Computed values

When an O atom (bonded to 3 In and 1 Zn; to 2 In, 1 Ga and 1 Zn without the defect; 2.38 Å from the defect) at an O vacancy holding two H (charge +2; as one H on metal and a hydroxyl; the missing O was bonded to 3 Zn; nearest metals Zn at 1.8 Å, Zn at 2.2 Å, Zn at 2.5 Å, Zn at 3.2 Å and In at 3.7 Å) in melt-quenched amorphous InGaZnO4 (quench rate 270 K/ps) is calculated with LAK on r2SCAN geometries (remark: such values missed their lab check; a learned potential made the glass), the nuclear quadrupole coupling constant C_Q of ¹⁷O is 3.72 MHz.

We ran B3LYP-D4/C-PCM on the second intermediate in the aqueous cleavage of the Si-O bond of Si(OSiH3)2(OH)-OSiH3 (a cluster model of SiO2) by acid hydrolysis with H3O⁺ (3 further explicit waters, etchant at 1 mol/L, associative path; at this point: adduct) (remark: a structure keeps a stray imaginary mode) and found that its internuclear distance of the scissile Si–O bond to the leaving group is 1.950 Å.

When YCu4Al8 (I4/mmm) (r2SCAN structure) is calculated with PBEsol + Boltzmann transport with a constant mean free path (remark: the same calculation in r2SCAN missed its lab check; a component's sign depends on the scattering that is assumed), the 295 K ordinary Hall coeff. (low field, B along a, − for electrons, + for holes) is 1.51 ×10⁻¹⁰ m³/C, the RH (ordinary, B → 0, B ∥ c, T = 295 K, negative if electron-like) is -2.08 ×10⁻¹⁰ m³/C and the ordinary Hall coefficient R0 in the weak-field limit at 295 K, averaged over directions (negative for electron-like carriers) is 0.316 ×10⁻¹⁰ m³/C.

We ran scalar-relativistic r2SCAN on a pair of neutral Mg and Ga atoms in vacuum (pair potential normalized to the Coulomb repulsion of the bare nuclei, lowest electronic state obtained) (remark: not checked against measurements) and found that its screening function at r = 0.2 Å is 0.266, its screening function at r = 0.25 Å is 0.211, its screening function at r = 0.3 Å is 0.166, its screening function at r = 0.35 Å is 0.131, its screening function at r = 0.4 Å is 0.105 and its screening function at r = 0.45 Å is 0.0844.